First-principles data

A neutral Nb-on-Ge antisite in NbGe2 (P3212) (27-atom cell) was studied in GGA-PBE, where its mean radial displacement of the defect's first coordination shell (positive outward) equals 0.012 Å and its maximum host-atom displacement Δr_max equals 0.103 Å.
Within revPBE, the (11-20) surface of GaAlPSb (R3m) (8.2 Å film) (remark: doubtful: it includes the strain energy of another functional's geometry) is found to have a surface energy γ of 0.4 J/m^2.
monoclinic Nb₅Te₂S₂ (C2/m) was studied in PET-OMat-S (machine-learned potential), where its ΔEf equals -0.6 eV per atom.
Within r²SCAN, the (110) surface of tetragonal ordered KBr₀.₅I₀.₅ (P4/mmm) (14.8 Å thick film) is found to have a calculated VBM–CBM gap of 4.0 eV.
Sn substituting for Cd in Na2CdPb (F-43m) (1 in 8) was studied in GGA-PBE (remark: doubtful: it includes the strain energy of another functional's geometry), where its energy of substitution equals 0.3 eV.
Within HSE06@PBE, O-site N (next to 1 Cd, 2 Mg and 1 Zn) in monoclinic ordered Mg₀.₂₅Cd₀.₂₅Zn₀.₅O (Pm) (1 out of 16) is found to have a calculated electronic gap between occupied and empty levels of 1.574 eV, a total spin magnetic moment of the cell of 1 μ_B and a largest on-site spin moment of 0.208 μ_B.
The (11-20) surface of LiGeSi (R3m) (7.7 Å film) was studied in RPBE+D3, where its DOS within ~0.2 eV of EF equals 0.208 states/eV per atom.
orthorhombic ordered Al₀.₅In₀.₂₅Ga₀.₂₅Te (I222) was studied in HSE, where its calculated VBM–CBM gap equals 0.0 eV.
A two-dimensional structure of ordered GeSe₀.₇₅S₀.₂₅ was studied in HSE, where its calculated VBM–CBM gap equals 1.4 eV.
Within rSCAN, a two-dimensional structure of rhombohedral InSe (R3m) (layer count 3) is found to have a calculated smallest direct gap of 1.220 eV. In experiments on bulk InSe (rhombohedral, R3m), the smallest direct gap is 1.35 eV.
The (100) surface of tetragonal SrCu₂Sb₂ (P4/nmm) (6.9 Å thick film) was studied in GGA-PBE, where its DOS within ~0.2 eV of EF equals 0.417 states/eV per atom.
tetragonal Li₄OI₂ (I4/mmm) was studied in PBEsol+D3(BJ), where its calculated VBM–CBM gap equals 4.2 eV.
monoclinic LaScNb₂O₈ (Cm) was studied in GGA-PBEsol, where its ρ_calc equals 5.208 g/cm3, its average nearest-neighbor distance ⟨dNN⟩ equals 1.966 Å, its cell parameter a equals 14.91 Å, its lattice constant b equals 3.877 Å, its lattice parameter c equals 5.504 Å and its ∠(a, c) of the conventional cell equals 94.16 deg.
Within r²SCAN, Ba2NiWO6 (Fm-3m) is found to have a net magnetic moment μ of 0.2 μB per atom.
The (100) surface of MgZnHgTe3 (Imm2) (11.2 Å film) was studied in PET-OMAD-S (machine-learned potential), where its surface energy γ equals 0.3 J/m^2.
The (100) surface of monoclinic RuCoSi₂ (P2₁) (13.7 Å thick film) was studied in GGA-PBE, where its workfunction equals 4.3 eV.
orthorhombic Nb₂CN (Imm2) was studied in r²SCAN, where its cell parameter a equals 3.003 Å, its lattice constant b equals 5.721 Å and its lattice parameter c equals 5.203 Å.
Neutral Al on the Ni site in tetragonal PtNiCuAl₃ (P4mm) (24-atom simulation cell) was studied in GGA-PBEsol, where its DOS within ~0.4 eV of EF equals 0.268 states/eV per atom.
Within GGA-PBEsol, the (112̄0) surface of trigonal LuYO₃ (P3m1) (5.4 Å thick film) is found to have an average nearest-neighbor distance ⟨dNN⟩ of 2.104 Å, a separation of the film's two opposite outermost atomic planes of 4.130 Å and a minimum distance between any two atoms of 2.013 Å.
Within GGA-PBEsol, a neutral Hf vacancy (site 1 of 2) in rhombohedral ordered Hf₀.₈Zr₀.₂N (R3̄m) (40-atom supercell, elemental reference states) (remark: doubtful) is found to have a formation energy E_f of 2.8 eV.
TaNbBi2 (Pc) was studied in r²SCAN (remark: doubtful: it includes the strain energy of another functional's geometry), where its energy relative to the composition-weighted average of NbBi and TaBi in their I41md forms equals -2.622 meV/atom.
A neutral Si vacancy (site 2 of 4) in trigonal GeSi₄C (P3m1) (24-atom simulation cell) was studied in GGA-PBE, where its DOS within ~0.4 eV of EF equals 0.168 states/eV per atom.
monoclinic ordered Zr₀.₅Ti₀.₅O₂ (P2₁) was studied in SevenNet-l3i5+D3(BJ) (machine-learned potential), where its volume equals 11 Å³/atom.
rhombohedral ordered Hf₀.₂Zr₀.₆Ti₀.₂N (R3m) was studied in revTPSS (remark: doubtful: it includes the strain energy of another functional's geometry), where its ΔEf equals -1.8 eV per atom.
Within PBE+D3(BJ), a neutral V-on-W antisite (site 2 of 2) in VW2NbS8 (Pmm2) (24-atom cell) is found to have a mean radial displacement of the defect's first coordination shell (positive outward) of -0.050 Å and a maximum host-atom displacement Δr_max of 0.052 Å.
Within HSE06@PBE, Si-site Ge in monoclinic ZnSiPAs (Cc) (1 out of 8) is found to have a calculated largest gap near EF of 1.804 eV and a calculated electronic gap between occupied and empty levels of 1.804 eV.
The (0001) surface of rhombohedral BaPb₃ (R3̄m) (14.2 Å thick film) was studied in PBE+D3(BJ) (remark: doubtful: it includes the strain energy of another functional's geometry), where its surface energy γ equals 0.6 J/m^2.
Within GGA-PBEsol, trigonal ordered In₀.₅Ga₀.₂₅Al₀.₂₅Sb (P3m1) (remark: doubtful) is found to have a c44 of 18.65 GPa, a Hill-averaged Poisson ratio of 0.320, a HV (empirical estimate) of 2.909 GPa, a vL (polycrystal) of 3.695 km s⁻¹, a transverse elastic wave velocity in the polycrystal of 1.902 km s⁻¹ and an elastic-constant Debye temperature TD of 200.4 K.
Within DFT-LDA, a neutral Ge vacancy (site 7 of 7) in trigonal Ge₇C (P3m1) (32-atom simulation cell) is found to have a DOS within ~0.4 eV of EF of 0.242 states/eV per atom.
Within HSE06@PBE, the (001) surface of orthorhombic KNaTe (Pnma) (9.4 Å thick film) is found to have a calculated smallest direct gap of 2.470 eV.
Within GGA-PBE, tetragonal KPb (P4/mmm) (remark: doubtful: the cell and its end members may not have kept one structure) is found to have a mixing energy relative to K and Pb in the Fm3̄m structure of -56.17 meV/atom.
The (001) surface of pyrite PtP₂ (5.7 Å thick film) was studied in HSE, where its calculated smallest direct gap equals 1.033 eV.